DFT results

transition-state theory on HSE06-D3(BJ)//r2SCAN+rVV10 gives the reaction O-H* + Mo(C6H6)2 → O-Mo(C6H6)(C6H6·H)* on methylated amorphous SiO2 (a model of SiOCH), with 2.8 Si-CH3 and 1.4 OH per nm² (1.45 nm² cell, gas at 10 Pa) (remark: r2SCAN+rVV10 missed its lab check on sticking probabilities; a lower path may exist; a structure isn't fully relaxed; one patch of a glass that a learned potential made; the slab may have a lower form) a log10 of the forward rate per site in s⁻¹, ignoring the reverse reaction (250 °C) of -8.0. transition-state theory on rev-vdW-DF2//r2SCAN+rVV10 predicts that the reaction Mo(CO)6 → Mo(CO)5* + CO* at a full inhibitor layer of CF3COOH (bound by CF3COOH → C2OF3* + O* + ½ H2; 3.4 per nm²) on bare tungsten(110) (1.48 nm² cell, gas at 10 Pa) (remark: not checked against measurements; a higher saddle may lie on the way; the inhibitors move aside, over an unknown barrier; with estimated vibrations) has a log10 of the forward rate per site in s⁻¹, ignoring the reverse reaction (250 °C) of -0.5.